First-principles data

r2SCAN run on CdCu2SiSe4 (space group Pmn2_1) finished: DOS effective mass of electrons m_de = 0.12 m_0, lightest principal electron mass = 0.12 m_0, effective electron mass m_n* in the direction of largest mass = 0.14 m_0, vertical energy gap from the conduction band edge to the next band up = 0.80 eV, hole density-of-states effective mass = 1.05 m_0, hole effective mass in the lightest direction = 0.40 m_0
HSE06 run on AlBr2F (space group Cmc2_1) finished: theoretical minimum direct band gap = 5.73 eV
r2SCAN+rVV10 run on Ti2SrBaO6 (space group Cm) finished: volume per atom = 12.3 Å³/atom
r2SCAN+rVV10 run on Na4RhH4 (space group I4/m) finished: magnetization M = 0.00 μ_B/atom
r2SCAN+rVV10 run on As2O2Cl6 (space group P2_1/c) finished: crystallographic density D_x = 2.85 g/cm³, energy relative to the most stable decomposition products = -3 meV atom⁻¹, crystal binding energy relative to isolated atoms = 2.81 eV/atom
r2SCAN+rVV10 run on YBr4O4Cl (space group P-1) finished: volume per atom = 21.4 Å³/atom
r2SCAN+rVV10 run on Cs3BAs2 (space group P2_1/c) finished: pressure dependence of the mean index of refraction d⟨n⟩/dP = 61.93 10⁻³ per GPa, largest stress-optical coefficient = 70.37 per TPa, max. AOFM for longitudinal acoustic waves = 247.2 10⁻¹⁵ s³/kg, max. Brillouin FOM (n⁷p²/ρv) = 2031.7 10⁻⁹ m² s/kg
r2SCAN run on Pt2Ca2Li (space group Immm) finished: heat of formation = -0.89 eV/atom
r2SCAN+rVV10 run on K4OBr2 (space group I4/mmm) finished: highest zone-centre vibrational wavenumber excluding the longitudinal-optical (LO) shift = 301 cm⁻¹, position of the strongest IR band = 301 cm⁻¹, relative contribution of the strongest band to the total infrared intensity = 45 %, maximum IR mode intensity = 597 km/mol per formula unit, ΣI_IR/V (all modes) = 6.28 km/mol per Å³
r2SCAN run on NaAsF6 (space group Fm-3m) finished: magnetization M = 0.00 μ_B/atom
r2SCAN run on Cd2Pd2Ca (space group I4/mmm) finished: magnetization M = 0.00 μ_B/atom
r2SCAN+rVV10 run on InBF4 (space group Cmcm) finished: theoretical band gap = 4.58 eV
r2SCAN run on Hg3SbS4Cl (space group P6_3mc) finished: crystallographic density D_x = 6.26 g/cm³, energy relative to the most stable decomposition products = 20 meV atom⁻¹, crystal binding energy relative to isolated atoms = 2.25 eV/atom
r2SCAN+rVV10 run on LiAsTe2 (space group C2/c) finished: frequency of the softest optical mode at the Brillouin-zone center = -73 cm⁻¹, wavenumber of the highest vibrational mode at the Brillouin zone center with TO–LO splitting = 245 cm⁻¹
PBEsol run on BeNiSi (space group F-43m) finished: bulk resistivity at room temperature = 14.6 μΩ·cm
r2SCAN run on PtGeS (space group P2_1/m) finished: heat of formation = -0.47 eV/atom